monoclinic C₄H₇LiO₂ (space group P2₁/c) by r²SCAN+rVV10 → electrons per atom (filled shells, H 1s) 0.8, band centre from the valence band top (filled shells, H 1s) -4.19 eV, electrons per atom (filled shells, C 2p) 2.9, band centre from the valence band top (filled shells, C 2p) -3.84 eV, electrons per atom (filled shells, O 2p) 4.8, band centre from the valence band top (filled shells, O 2p) -2.45 eV
HfNiIrIn (space group F-43m) by DFT (r2SCAN) → electrons per atom (filled shells, In 5s) 1.1, band centre from the Fermi level (filled shells, In 5s) -7.23 eV, electrons per atom (filled shells, In 5p) 2.5, band centre from the Fermi level (filled shells, In 5p) -3.93 eV
tetragonal VMnFe₂ (space group P4/mmm) by DFT (r2SCAN) → electrons per atom (filled shells, V 3d) 3.9, band centre from the Fermi level (filled shells, V 3d) -2.43 eV, electrons per atom (filled shells, Mn 3d) 5.8, band centre from the Fermi level (filled shells, Mn 3d) -1.89 eV, electrons per atom (filled shells, Fe 3d) 6.8, band centre from the Fermi level (filled shells, Fe 3d) -2.40 eV
hexagonal Mg₂AuAl (space group P6₃/mmc) by DFT (r2SCAN) → electrons per atom (filled shells, Au 5d) 9.7, band centre from the Fermi level (filled shells, Au 5d) -6.23 eV, electrons per atom (filled shells, Al 3p) 3.2, band centre from the Fermi level (filled shells, Al 3p) -3.46 eV
tetragonal BaMgBiSb (space group I4/mmm) by r²SCAN+rVV10 → electrons per atom (filled shells, Ba 5p) 6.0, band centre from the Fermi level (filled shells, Ba 5p) -13.76 eV, electrons per atom (filled shells, Bi 6s) 1.8, band centre from the Fermi level (filled shells, Bi 6s) -10.30 eV, electrons per atom (filled shells, Bi 6p) 3.7, band centre from the Fermi level (filled shells, Bi 6p) -1.77 eV
triclinic LaTi₄(PO₄)₆ (space group P1) by r²SCAN+U → electrons per atom (filled shells, La 5d) 1.0, band centre from the valence band top (filled shells, La 5d) -6.17 eV, electrons per atom (filled shells, La 4f) 0.2, band centre from the valence band top (filled shells, La 4f) -4.83 eV, electrons per atom (filled shells, Ti 3d) 1.9, band centre from the valence band top (filled shells, Ti 3d) -6.06 eV
orthorhombic Y₃Al₃Sn₂ (space group Cmcm) by DFT (r2SCAN) → electrons per atom (filled shells, Sn 5p) 2.9, band centre from the Fermi level (filled shells, Sn 5p) -3.15 eV
trigonal ZnScInF₆ (space group P312) by DFT (r2SCAN) → electrons per atom (filled shells, In 5p) 0.3, band centre from the valence band top (filled shells, In 5p) -4.33 eV, electrons per atom (filled shells, F 2p) 5.6, band centre from the valence band top (filled shells, F 2p) -4.23 eV
monoclinic Cu₂CdSiTe₂S₂ (space group C2) by DFT (r2SCAN) → electrons per atom (filled shells, Cu 3d) 9.8, band centre from the valence band top (filled shells, Cu 3d) -1.99 eV, electrons per atom (filled shells, Cd 4d) 10, band centre from the valence band top (filled shells, Cd 4d) -9.12 eV, electrons per atom (filled shells, Si 3p) 2.3, electrons per atom (filled shells, Te 5s) 1.8
monoclinic Cs₂Ho₂PuSe₆ (space group C2/m) by r²SCAN+rVV10 → electrons per atom (filled shells, Cs 5p) 6.0, band centre from the valence band top (filled shells, Cs 5p) -8.21 eV, electrons per atom (filled shells, Ho 5d) 1.8, electrons per atom (filled shells, Pu 6d) 2.4, electrons per atom (filled shells, Pu 5f) 5.1, band centre from the valence band top (filled shells, Pu 5f) -1.25 eV
Mg3CdTe4 (space group P-43m) by r²SCAN+rVV10 → electrons per atom (filled shells, Cd 4d) 10, band centre from the valence band top (filled shells, Cd 4d) -7.81 eV, electrons per atom (filled shells, Te 5s) 1.9, band centre from the valence band top (filled shells, Te 5s) -10.16 eV, electrons per atom (filled shells, Te 5p) 5.3, band centre from the valence band top (filled shells, Te 5p) -1.52 eV
rhombohedral La₂Ag₁₂Al₅ (space group R3̄m) by DFT (r2SCAN) → electrons per atom (filled shells, Al 3p) 2.5, band centre from the Fermi level (filled shells, Al 3p) -3.38 eV